Pd2Ni3GeSi3 in Amm2, (010) surface, 5.4 Å film | HSEsol | calculated E_g: 0.00 eV
TaMo6 in R-3, (11-20) surface, 17.6 Å film | HSE | calculated E_g: 0.00 eV
Nb2Cu, (101) film, about 8 Å thick, with Ag for the outermost Cu | r²SCAN | calculated E_g: 0.00 eV
Ba2IrO3(010) surface in No. 71, thickness t = 8.0 Å | HSE | calculated E_g: 0.00 eV
TiMoAl2 in Imm2, (010) surface, 10.5 Å film | HSE03 | calculated E_g: 0.00 eV
Ag7Cu(110) surface in No. 123, thickness t = 6.1 Å | HSE | calculated E_g: 0.00 eV
Ti3MoCo2, (101) film, ~9 Å thick ({310} of the parent cubic lattice), outermost Co replaced by Rh | PBEsol+DMFT | calculated E_g: 0.00 eV
MgCuP(11-20) surface in No. 186, thickness t = 7.9 Å | HSE | calculated E_g: 1.72 eV